Task: estimate the r2SCAN+rVV10 with HSE06 band edges result for cubic KMgF₃(100) on top of tetragonal NaMgAs(001).
Answer: valence offset (film less substrate) -6.49 eV and conduction offset (film less substrate) 1.55 eV

Task: estimate the r2SCAN+rVV10 result for F-43m BeSe(110) on P3121 AlAsO4(01-12).
Answer: shortest distance across 1.45 Å

Q: What does r2SCAN+rVV10 give for a film of perovskite KTaO₃(110) on rhombohedral RbTmO₂(101̄1)?
A: The work of separation is 1.10 J/m², the shortest distance across is 1.86 Å and the interface dipole is 2.55 eV.

Q: What does r2SCAN+rVV10 give for P4/mmm CoPt(101) on P4/mmm MnIr(101)?
A: The work of separation is 4.64 J/m², the shortest distance across is 2.62 Å and the contact potential is 0.113 eV.

Q: What does HSE give for Tl₅Cd₈Te₅F₁₁ [P4̄m2, #115] (carriers: holes) (remark: or more)?
A: The hole mass in HSE06, in the heaviest direction is 50 mₑ.

Q: What does r2SCAN+rVV10 with HSE06 band edges give for Fm-3m BaS(100) on P42/mnm MgH2(100)?
A: The valence offset (film less substrate) is 0.331 eV and the conduction offset (film less substrate) is -1.48 eV.

Task: estimate the r2SCAN+rVV10 with HSE06 band edges result for cubic NaCl(100) on top of cubic SrSe(100).
Answer: valence offset (film less substrate) -3.11 eV and conduction offset (film less substrate) 0.638 eV

Q: What does r²SCAN give for Mn₂FeB₂ [Pmmn, #59]?
A: The density is 6.89 g/cm³, the energy above competing phases is 35 meV/atom, the cohesive energy is 5.04 eV/atom and the states at Fermi level is 0.40 per eV per atom.

Task: estimate the r²SCAN result for Ba₃TiO₄(O₂) [R3c, #161].
Answer: volume 17.3 Å³ per atom

Task: estimate the r2SCAN+rVV10 with HSE06 band edges result for Fm-3m RbCl(100) on C2/c GdNbO4(010), fit 2 (remark: 4f levels left out).
Answer: valence offset (film less substrate) 0.0701 eV and conduction offset (film less substrate) 1.18 eV

Task: estimate the r2SCAN+rVV10 with HSE06 band edges result for cubic SrTiO₃(100) on top of rhombohedral Ba₃Nb₂O₈(011̄2).
Answer: valence offset (film less substrate) 0.674 eV and conduction offset (film less substrate) -2.18 eV

Q: What does r²SCAN give for YIrZn [P-62m]?
A: The density is 10.15 g/cm³, the energy above competing phases is 20 meV/atom, the cohesive energy is 4.97 eV/atom and the states at Fermi level is 0.44 per eV per atom.

Task: estimate the HSE06 with spin-orbit coupling where it matters, over all directions result for CdIn₃GeN₅ [P2₁, #4].
Answer: electron effective mass 0.12 electron masses

Q: What does r2SCAN+rVV10 give for a film of PuBr3-type DyCl₃(010) on cubic CdS(110)?
A: The work of separation is 0.181 J/m², the shortest distance across is 3.26 Å and the interface dipole is -0.295 eV.

Q: What does r²SCAN give for LaNi₃In₂ [P6/mmm, #191]?
A: The formation energy is -0.31 eV per atom.

Q: What does r2SCAN+rVV10 give for a film of cubic Fe(110) on monoclinic HfO₂(101̄) (remark: this method failed a lab check: work of separation)?
A: The work of separation is 1.96 J/m².